Relaxed structures from a DFT study of the reaction TiI4* + H* → TiI3* + HI* on Al-terminated Al3Ti(110) precovered with 17.1 H per nm²

They can include metastable forms and reference structures, such as a clean host or a free molecule. Learned potentials proposed many of the starting structures, and made any amorphous part.

A slab (Al66H24Ti18), relaxed in rev-vdW-DF2 with the first 48 atoms held:
108
Lattice="10.842 0 0 -2.7105 12.9145 0 0 0 25" pbc="T T F"
Al 1.355 2.152 6
Al 4.066 2.152 6
Al 6.776 2.152 6
Al 9.487 2.152 6
Al -1.355 6.457 6
Al 1.355 6.457 6
Al 4.066 6.457 6
Al 6.776 6.457 6
Al -1.355 10.762 6
Al 1.355 10.762 6
Al 4.066 10.762 6
Al 6.776 10.762 6
Al 0 0 7.355
Ti 2.711 0 7.355
Al 5.421 0 7.355
Ti 8.132 0 7.355
Ti 0 4.305 7.355
Al 2.71 4.305 7.355
Ti 5.421 4.305 7.355
Al 8.132 4.305 7.355
Al 0 8.61 7.355
Ti 2.711 8.61 7.355
Al 5.421 8.61 7.355
Ti 8.131 8.61 7.355
Al 1.355 2.152 8.71
Al 4.066 2.152 8.71
Al 6.776 2.152 8.71
Al 9.487 2.152 8.71
Al -1.355 6.457 8.71
Al 1.355 6.457 8.71
Al 4.066 6.457 8.71
Al 6.776 6.457 8.71
Al -1.355 10.762 8.71
Al 1.355 10.762 8.71
Al 4.066 10.762 8.71
Al 6.776 10.762 8.71
Ti 0 0 10.066
Al 2.711 0 10.066
Ti 5.421 0 10.066
Al 8.132 0 10.066
Al 0 4.305 10.066
Ti 2.71 4.305 10.066
Al 5.421 4.305 10.066
Ti 8.132 4.305 10.066
Ti 0 8.61 10.066
Al 2.711 8.61 10.066
Ti 5.421 8.61 10.066
Al 8.131 8.61 10.066
Al 6.768 6.436 11.343
Al 9.466 6.443 11.309
Al 4.028 6.483 11.348
Al 1.309 2.142 11.399
Al 6.726 2.138 11.39
Al 4.008 2.19 11.397
Al 9.431 2.183 11.397
Al 1.352 6.456 11.368
Al -1.362 10.741 11.415
Al 4.06 10.768 11.396
Al 1.356 10.796 11.475
Al 6.762 10.776 11.482
Al -0.107 8.6 12.63
Al 5.332 8.666 12.652
Al 5.339 0.205 12.778
Al 10.765 0.184 12.778
Al 2.632 4.148 12.801
Al 8.049 4.128 12.774
Ti 2.662 8.583 12.849
Ti 8.057 8.505 12.866
Ti -0.069 12.883 12.873
Ti 5.338 12.899 12.876
Ti -0.08 4.383 12.98
Ti 5.37 4.412 12.975
H 5.492 6.213 13.054
H 7.995 6.715 13.133
H 0.067 6.176 13.176
H 2.225 6.929 13.449
H 9.234 5.035 13.886
H 3.862 5.075 13.943
H 1.124 8.868 13.93
H -1.524 12.226 13.872
H 3.885 12.266 13.911
H 6.568 8.09 13.955
Al 1.294 2.141 14.104
Al 3.99 2.121 14.113
Al 9.417 2.103 14.111
Al 6.707 2.189 14.099
Al -1.632 10.438 14.235
Al 3.816 10.483 14.217
Al 1.144 10.875 14.208
Al 6.55 10.877 14.187
Al 3.876 6.844 14.369
Al 9.404 6.802 14.366
Al 6.661 6.268 14.463
Al 1.224 5.903 14.617
H 3.121 8.674 14.636
H 8.468 8.725 14.637
H 0.493 12.455 14.571
H 5.911 12.461 14.563
H 5.912 4.699 14.727
H 0.193 4.502 14.831
H 5.219 10.238 15.262
H -0.238 10.254 15.263
H 2.47 11.058 15.341
H 7.912 11.105 15.297
H -0.014 6.91 15.439
H 5.265 6.934 15.436
H 8.059 6.235 15.516
H 2.609 6.134 15.61
